Simulation summary

When InIrO4(110) (I41md, no. 109) (t_film = 4.6 Å) is calculated with r²SCAN, the mean nearest-neighbour distance is 1.932 angstrom, the slab thickness d between the centres of the outermost atoms is 4.370 angstrom and the shortest interatomic distance is 1.842 angstrom.

We ran HSE06 on Ga3PdMg2(10-10) (P63/mmc, no. 194) (t_film = 4.5 Å) and found that its calculated energy gap is 0.0 eV.

We ran r²SCAN on Al3BP3As (Pmm2) and found that its mh* (harmonic average over directions) is 0.437 m_0.

When a (110)-oriented film of ordered SrMg0.5Zn0.5 (thickness ≈ 8 Å, Tl substituted for the outermost Mg) is calculated with PBEsol, the electron work function is 3.0 eV.

When PtRu5(11-20) (P-6m2, no. 187) (t_film = 8.1 Å) is calculated with HSE06, the electron work function is 4.6 eV.

We ran PBEsol on AuCu3Ni2Pt6Co4 (P1, no. 1) and found that its mean interatomic distance between gold and its 12 nearest neighbouring atoms is 2.718 angstrom.

We ran MACE-MPA-0 (machine-learned potential) on Al4NiPtCu2 (P4/mmm, no. 123) and found that its bulk elastic modulus is 157 GPa.

We ran GAM on TiMo2Si2C5 (R3m) and found that its mean density of states in a window of roughly ±0.4 eV centred on EF is 0.396 states/eV per atom.

When Ga4Ca(010) (C2/m, no. 12) (t_film = 9.1 Å) is calculated with PBEsol, the surface energy γ is 1.0 J/m².

We ran M05-2X on a neutral O vacancy (next to 1 Bi and 3 Pb) in PbBiO2F (P21/m) (30-atom cell) and found that its calculated energy gap between occupied and unoccupied states is 3.084 eV.

When ordered Zn0.5Cd0.5SnO3 (R3, no. 146) is calculated with r²SCAN, the calculated energy gap is 1.6 eV.

When ordered Cs0.5Rb0.5InO(010) (Cm, no. 8) (t_film = 7.1 Å) is calculated with LDA (remark: doubtful: the cells may differ in a second way, such as a distortion that only some of them made, so their differences needn't come from the stated change), the calculated direct gap Eg,dir is 1.219 eV.

When a V_{Ca}^0 center (8-fold site) in Ag3Ca4Ge (R-3m, no. 166) (calculated in a cell of 32 atoms) is calculated with r²SCAN, the mean outward relaxation of the nearest neighbours around the defect is -0.542 angstrom and the maximum host-atom displacement Δr_max is 2.460 angstrom.

When a Te_{Cd}^0 center (site 3 of 4) in ordered CdSe0.75Te0.25 (Pm, no. 6) (calculated in a cell of 32 atoms) is calculated with PBEsol (remark: doubtful: the moment doesn't fit the electron count, so bands are partly filled on this k-mesh), the total magnetic moment per cell is 1.39 μB and the maximum site-projected spin moment is 0.385 μB.

When the (001) surface of Nb2W2Mo3 (C2/m) (14.1 Å film) is calculated with HSE06, the mean density of states in a window of roughly ±0.2 eV centred on EF is 0.556 states/eV per atom.

We ran r²SCAN on a Cd_{In} center in Ga2In4PdLa (P4/mmm, no. 123) (1 out of 16) and found that its mean density of states in a window of roughly ±0.4 eV centred on EF is 0.291 states/eV per atom.

When a Pt_{Sn} center in hexagonal SnFe3 (1 out of 6) is calculated with r²SCAN, the mean density of states in a window of roughly ±0.4 eV centred on EF is 0.576 states/eV per atom, the spin polarization near EF is -38.92 % and the maximum site-projected spin moment is 2.837 μB.

We ran HSE12 on Nb2B3 (C2/c, no. 15) and found that its mean density of states in a window of roughly ±0.4 eV centred on EF is 0.223 states/eV per atom.

When δ-SnAu (P63/mmc, no. 194) is calculated with HSE12s, the mean density of states in a window of roughly ±0.4 eV centred on EF is 0.307 states/eV per atom.

When ordered AgAl0.5Ga0.5Te2 (I-4, no. 82) is calculated with PBEsol, the bulk elastic modulus is 50 GPa.

We ran r²SCAN+D3(BJ) on a 2D sheet of YHSe2 (P21/m, no. 11) (1 monolayer) and found that its ionisation energy is 6.3 eV.

We ran vdW-DF-cx on SrLi2AsH (Cmcm, no. 63) and found that its volume is 17 A^3/atom.

We ran r²SCAN+SOC on the (110) surface of TaW2Mo8 (C2/m) (8.3 Å film) (remark: doubtful: it includes the strain energy of another functional's geometry) and found that its surface energy γ is 3.4 J/m².

When ordered NaCdAs0.5P0.5 (P-4m2, no. 115) is calculated with WC, the volume is 22 A^3/atom.

We ran r²SCAN+SOC on a Ge_{Ga} center in GaZnAg6 (P4/mmm, no. 123) (1 out of 4) and found that its mean density of states in a window of roughly ±0.4 eV centred on EF is 0.293 states/eV per atom.

We ran MACE-MPA-0 (machine-learned potential) on Mg substituting for Cu in LiLa2CuO2S2 (P-4m2) (1 in 4) and found that its energy of substitution is -0.9 eV.

When TiAu2 (I4/mmm) is calculated with PBEsol+DMFT, the largest persistent d-electron local moment in the paramagnet is 0.422 μB and the largest instantaneous d-shell magnetic moment is 1.686 μB.

We ran GW (G₀W₀@PBE) on Mg3BeTe4 (P-43m) and found that its calculated energy gap is 3.5 eV.

We ran PET-OMAD-S (machine-learned potential) on a V_{Pt}^0 center (site 1 of 2) in CuPt4Nb5 (P4/mmm, no. 123) (40-atom host supercell, chemical potentials taken from the elemental phases) and found that its defect formation enthalpy ΔHf is 3.3 eV.

We ran GAM on the (110) surface of Y5Ir4Ni (P4/mmm) (9.4 Å film) (remark: doubtful: it includes the strain energy of another functional's geometry) and found that its surface energy γ is 1.4 J/m².

We ran mBEEF on CoNb(010) (Pnma, no. 62) (t_film = 4.0 Å) and found that its electron work function is 4.5 eV.

We ran HSE06 on a Be_{Ge} center (site 1 of 2) in Pt2Ge (P31m, no. 157) (1 out of 9) and found that its energy of substitution is -0.1 eV.